Task: estimate the DFT-PBE result for KLiSbNbO6 (space group R3, no. 146).
Answer: crystal density 4.805 g/cc, mean nearest-neighbour (NN) spacing 2.064 Å, lattice constant a 5.530 Å, lattice parameter c 13.96 Å and average of the 3 shortest interatomic distances from the K site 2.589 Å

Task: estimate the DFT-PBEsol result for ErVC2 (space group R-3m).
Answer: crystal density 9.006 g/cc, mean nearest-neighbour (NN) spacing 2.179 Å, lattice constant a 3.116 Å, lattice parameter c 15.93 Å and average of the 6 shortest interatomic distances from the V site 2.115 Å

Task: estimate the DFT-PBE result for Ba2PTaO6 (space group Fm-3m, no. 225).
Answer: crystal density 6.909 g/cc, mean nearest-neighbour (NN) spacing 2.200 Å, lattice constant a 8.243 Å and average of the 6 shortest interatomic distances from the P site 2.114 Å

Q: What does DFT-PBE give for TiCuAl (space group P3m1, no. 156)?
A: The crystal density is 5.107 g/cc, the mean nearest-neighbour (NN) spacing is 2.691 Å, the lattice constant a is 2.779 Å, the lattice parameter c is 6.730 Å and the average of the 12 shortest interatomic distances from the Cu site is 2.744 Å.

Task: estimate the DFT-r2SCAN result for Hg3SnSe2Te2 (space group Pmmm, no. 47).
Answer: crystal density 8.774 g/cc, mean nearest-neighbour (NN) spacing 2.956 Å, lattice constant a 4.208 Å, cell parameter along the b axis 5.983 Å, lattice parameter c 8.522 Å and average of the 6 shortest interatomic distances from the Hg site 3.014 Å

Task: estimate the DFT-r2SCAN result for Fe2CrO4 (space group Imma).
Answer: crystal density 5.172 g/cc, mean nearest-neighbour (NN) spacing 1.948 Å, lattice constant a 5.840 Å, cell parameter along the b axis 5.969 Å, lattice parameter c 8.387 Å and average of the 4 shortest interatomic distances from the Fe site 1.989 Å

Task: estimate the DFT-PBEsol result for MgZn3Te4 (space group P63mc).
Answer: crystal density 5.186 g/cc, mean nearest-neighbour (NN) spacing 2.648 Å, lattice constant a 8.693 Å, lattice parameter c 7.151 Å and average of the 4 shortest interatomic distances from the Mg site 2.767 Å

Q: What does DFT-PBEsol give for TaVO5 (space group Pmc2_1, no. 26)?
A: The crystal density is 4.764 g/cc, the mean nearest-neighbour (NN) spacing is 1.773 Å, the lattice constant a is 3.406 Å, the cell parameter along the b axis is 11.66 Å, the lattice parameter c is 5.475 Å and the average of the 5 shortest interatomic distances from the V site is 1.825 Å.

Q: What does DFT-PBE give for Pt6ZnIn (space group P4/mmm, no. 123)?
A: The crystal density is 17.65 g/cc, the mean nearest-neighbour (NN) spacing is 2.791 Å, the lattice constant a is 5.660 Å, the lattice parameter c is 3.967 Å and the average of the 12 shortest interatomic distances from the In site is 2.842 Å.

Task: estimate the DFT-PBEsol result for AuCu3O2 (space group R-3m, no. 166).
Answer: crystal density 8.408 g/cc

Task: estimate the DFT-PBE result for BaPb7Zn4S12 (space group Pm, no. 6).
Answer: crystal density 6.163 g/cc, mean nearest-neighbour (NN) spacing 2.541 Å, lattice constant a 8.568 Å, cell parameter along the b axis 4.093 Å, lattice parameter c 17.16 Å and cell angle beta (conventional cell) 90.21 degrees

Q: What does DFT-PBEsol give for Mg4SSeTe2 (space group P1, no. 1)?
A: The crystal density is 3.381 g/cc, the mean nearest-neighbour (NN) spacing is 2.570 Å, the lattice constant a is 8.208 Å, the cell parameter along the b axis is 8.223 Å and the lattice parameter c is 8.670 Å.